non-crystalline SiO2 with 4.1 surface OH groups per square nanometer, reaction OH* + BuPO3H2 → O2P(OH)Bu* + H2O (BuPO3H2 = butylphosphonic acid), 1.45 nm² supercell by HSE06-D3(BJ)//r²SCAN+rVV10 (remark: r2SCAN+rVV10 missed its lab check on barriers; one patch of a glass that a learned potential made; the slab has a lower form) -> activation barrier (from the adsorbed state) 1.06 eV, transition-state energy (relative to the separated reactants) -0.65 eV